Simulation summary

| Crystal | System | Functional | Remark | Transition-state energy relative to the isolated neutral dangling bond and gas-phase HCl [eV] |
|---|---|---|---|---|
| DB_In (back bonds to 2 As + 1 O) near the HfO2/InAs interface on the In-terminated (001) face of InAs | 0.3 Å into the InAs from interface 1, the upper cation-terminated (001) face of InAs against HfO2, total charge 0, reaction: In• + HCl → In-Cl + H | r²SCAN+rVV10 | one path at one site in one model; the released atom ends up bonded, not free; not checked against measurements | 0.41 |